First-principles data

vanadium tin antimonide (V6SnSb) in Pm-3, Bi on the Sn site, 1 out of 4; GGA-PBE (remark: doubtful); density of states within about 0.4 eV of the Fermi level: 0.915 states/eV per atom
Ga6TeSe2S3, atomically thin sheet; HSE06@PBE (remark: doubtful); ionization potential: 6.52 eV
AlGa3AsP2Sb in Pmm2; GGA-PBEsol (remark: doubtful); mean electron mass: 0.11 electron masses
FeCoPt intermetallic in Imm2, (100) facet, 3.9 Å thick; GGA-PBEsol; surface energy: 2.47 J/m²
fluorite-type NbH2 in Fm-3m, neutral Nb vacancy, 48-atom cell; r²SCAN; density of states within about 0.4 eV of the Fermi level: 0.349 states/eV per atom
LiMgPdHg intermetallic in F-43m; PET-OMat-S (machine-learned potential); bulk modulus: 70 GPa
cobalt tungsten phosphide (CoWP) in Pnma, Mn on the Co site, 1 out of 8; r²SCAN (remark: doubtful: it includes the strain energy of another functional's geometry); substitution energy: 0.22 eV
zinc-blende SiGe in F-43m, (110) surface, 5.9 Å film, hydrogen-capped; HSEsol; electron affinity: 2.99 eV
MoW2S3Se3, P on the Se site (site 3 of 3) in a sheet, P doping level: 16.7%; GGA-PBEsol; work function: 5.56 eV
WSeS, As substituting for Se in a sheet, 14.3% As; GGA-PBE (remark: doubtful); work function: 5.30 eV
Ge4Se3S in R3m; GLLB-SC; mean electron mass: 0.33 electron masses
GeSiO4 (001) surface in P-421m, 16.7 Å thick; GGA-PBE (remark: doubtful: it includes the strain energy of another functional's geometry); surface energy: 2.27 J/m²
CrB-type SrSi (100) surface, 4.8 Å thick; PET-OMat-S (machine-learned potential); surface energy: 0.61 J/m²
Sn2SiGeSe8, sheet; GGA-PBE; electron affinity: 5.57 eV
B2 AlRu (110) surface, 4.2 Å thick; GGA-PBE (remark: doubtful: it includes the strain energy of another functional's geometry); surface energy: 2.34 J/m²
Y2Ca2CAs2 in P-6m2, neutral Ca-on-Y antisite (3-fold site), vs. pure elements, 28 atoms/cell; GGA-PBEsol; defect formation energy: 1.10 eV
magnesium zinc oxide (MgZn3O4) in Cm; MACE-MPA-0+D3(BJ) (machine-learned potential); volume: 12.1 Å³ per atom
SnSi4Ge11 in Pm; GFN1-xTB (tight binding); energy of mixing from Sn5Ge11 and Si5Ge11 in the Pm structure: 8.935 meV/atom
Si2N2O (010) surface in Cmc21, 8.3 Å thick; GGA-PBEsol; surface energy: 2.17 J/m²
TaNbAl6 intermetallic in Cmmm, neutral Nb vacancy, 32-atom supercell at -0.75% (010) epitaxial strain ({001} in tetragonal indexing), pure-element chemical potentials; GGA-PBE (remark: doubtful: it includes the strain energy of another functional's geometry); defect formation energy: 2.34 eV
PdHg, (110) film, about 11 Å thick, with Zn for the outermost Hg; GGA-PBE; work function: 3.83 eV
YTaW4 in F-43m; GGA-PBE; density of states within about 0.4 eV of the Fermi level: 0.477 states/eV per atom
CoAgCu intermetallic in P3m1, Mn on the Co site, 1 out of 9; GGA-PBEsol (remark: not the ground state); lattice constant a: 2.649 Å; lattice constant c: 6.471 Å; mean distance from the doped site to its 12 nearest neighbours: 2.677 Å; change in volume per atom: 0.925 %
AlGa5P3As3 in P1, Ge on the As site (next to 4 Ga), 1 out of 9; GGA-PBEsol; lattice constant a: 3.928 Å; lattice constant b: 7.865 Å; lattice constant c: 8.782 Å; mean distance from the doped site to its 4 nearest neighbours: 2.401 Å; change in volume per atom: 0.078 %
indium arsenide (InAs) in P3m1, neutral interstitial H atom, 36-atom simulation cell, +2% equibiaxial strain parallel to (0001); GGA-PBEsol; largest shift of a host atom: 0.521 Å
BiTiScLaO6 in Pm; GGA-PBEsol; energy of formation: -2.88 eV per atom
MoSeTe in P-3m1; PET-OMat-S+D3(BJ) (machine-learned potential); volume: 22.0 Å³ per atom
cobalt nickel silicide (Co2Ni3Si10) in Immm; PET-OMat-S (machine-learned potential); volume: 13.0 Å³ per atom
rock-salt TiN (110) surface, 9.0 Å thick; GGA-PBE; mean distance to the nearest neighbour: 2.049 Å; distance between the film's outermost nuclei: 7.442 Å; shortest distance between two atoms: 1.992 Å
MgCd5O6 in P3m1; AM05 (remark: doubtful: it includes the strain energy of another functional's geometry); energy of formation: -1.27 eV per atom
perovskite SnBaO3; DFT-LDA; theoretical widest gap near the Fermi level: 1.130 eV; theoretical gap between filled and empty levels: 1.130 eV [experiment: band gap = 3.2 eV (perovskite)]
indium gallium aluminum arsenide (InGaAlAs3) in Imm2; GGA-PBE; mean electron mass: 0.03 electron masses